DFT results

ScZrRuAg (P4mm) by PET-OMat-S (machine-learned potential) => C44 44.19 GPa, Poisson's ratio (Hill) 0.341, longitudinal wave speed c_L in a polycrystal 4.475 km/s, isotropic aggregate V_S 2.199 km/s, θ_D from the mean sound velocity 276.5 K